r2SCAN+rVV10 with HSE06 band edges run on triclinic Nb2Se9 (No. 2), iodine at the selenium position (ISe), Wyckoff 2i, x = 0.23, y = 0.43, z = 0.09, growth conditions giving the defect its lowest formation energy (remark: further charges may be stable) finished: E_form at the VBM (q = -1) = 1.91 eV